{"formula": "cubic scandium trialuminide", "sg": "Pm-3m", "case": "substitutional Ta on the Sc sublattice at an anti-phase boundary on (111), with a 1/2[1-10] translation across the fault, measured from the value at its bulk site", "xc": "r²SCAN (VASP)", "remark": "not checked against measurements; the reference site may not be converged", "relative energy of the site adjacent to 11 Al and 1 Sc atoms at a distance of 1.2 Å from the middle of the fault [eV]": -0.492, "site energy at 3.5 Å from the fault center with 12 Al neighbors [eV]": -0.080, "site energy at 5.9 Å from the fault center with 12 Al neighbors [eV]": 0.020, "site energy at 8.3 Å from the fault center with 12 Al neighbors [eV]": -0.046}